When rhombohedral GaAlB3N5 [R3m, no. 160] is calculated with HSE06, the calculated minimum direct band gap is 4.819 eV, the direction-averaged hole mass mh (harmonic mean) is 0.912 m0, the Hill shear modulus is 175.0 GPa, the E_Hill is 435.4 GPa, the elastic tensor component C11 is 512.8 GPa and the elastic tensor component C12 is 175.8 GPa.
We ran LAK on Ba2TlAlO5 [Imma] (remark: doubtful: the gap is so narrow that the bands may be crossed or inverted) and found that its calculated minimum direct band gap is 0.040 eV.
When monoclinic SrAgO2 [C2/m, no. 12] is calculated with SOGGA11-X, the calculated minimum direct band gap is 3.432 eV.
We ran HSE06 on monoclinic Cs2Au6Se3S [Cm, no. 8] (at the lattice parameters of Fr2Au6Se3S) and found that its calculated minimum direct band gap is 2.560 eV.
When tetragonal CaAl2Se4 [I422, no. 97] is calculated with PBE0, the calculated minimum direct band gap is 4.494 eV.
We ran HSE06 on tetragonal Ag2ZnSnTe4 [I-4, no. 82] (ε_biax = +2.25% in the (001) plane, all other strains zero) and found that its calculated minimum direct band gap is 0.817 eV, its strain energy per atom is 8.249 meV/atom and its mean in-plane normal stress in the tension-positive convention is 1.764 GPa.
We ran evGW0@r²SCAN on orthorhombic HfGeO4 [Cmmm, no. 65] (+3% biaxial strain parallel to (001)) and found that its calculated minimum direct band gap is 3.751 eV.
We ran PBEsol on Ca2La2O2S3 [C2/m] (remark: doubtful: it relaxed to a cell whose proportions differ from the given one's by over 8%) and found that its calculated minimum direct band gap is 2.242 eV.
When antifluorite K2S (under uniaxial strain of +2% in the [111] direction) is calculated with WC, the calculated minimum direct band gap is 2.598 eV.
We ran PBE0 on tetragonal Cs2SnCl5Br [I4mm, no. 107] and found that its calculated minimum direct band gap is 4.274 eV.
We ran RS-DDH on rhombohedral CaB2SiO6 [R-3, no. 148] (+2% biaxial strain parallel to (11-20)) and found that its calculated minimum direct band gap is 9.484 eV.
When K3Sc3Se2STe3 [Cm] (-0.8% uniaxial strain along [100]) is calculated with r²SCAN+SOC, the calculated minimum direct band gap is 1.441 eV.